Calculated properties

ordered In₀.₈₇₅Al₀.₁₂₅As (space group F-43m, no. 216) | r2SCAN+rVV10 | As 4p orbital occupancy per atom 3.8 | band center ε_4p − E_VBM of occupied As states -2.58 eV
double perovskite RuYSr₂O₆ | r2SCAN | mean Sr Bader volume 16.5 Å3 | mean Y Bader volume 11.8 Å3 | mean Ru Bader volume 9.7 Å3 | mean O Bader volume 13.7 Å3
LaPtGa3 (space group I-4m2) | r2SCAN | first-neighbor distance r(Ga–Ga) 2.52 angstrom | nearest-neighbour bond length d(Pt–Ga) 2.56 angstrom | nearest-neighbour bond length d(La–Ga) 3.29 angstrom
EuLi₂SiO₄ (space group P3₁21, no. 152) | r2SCAN | separation of the two highest valence bands in the VBM spin channel 0.00 eV
Li₂U₃O₂₀P₄ (space group P-1, no. 2) | r2SCAN | stiffness coefficient c24 3.5 GPa | stiffness coefficient c25 -3.2 GPa | stiffness coefficient c26 -11.1 GPa | stiffness coefficient c34 -3.4 GPa | stiffness coefficient c35 -12.4 GPa | stiffness coefficient c36 9.4 GPa
Ba2MgIn (space group Cmcm) | r2SCAN | magnetisation μ_0M 0.043 T | spin polarization at E_F 30 %
Mo (space group Im-3m) | r2SCAN | orbital-resolved DOS at E_F for Mo 4d (eV⁻¹ per Mo atom) 0.48
Ca2ZnAl (space group Fm-3m) | r2SCAN | formation energy per atom -0.2 eV atom⁻¹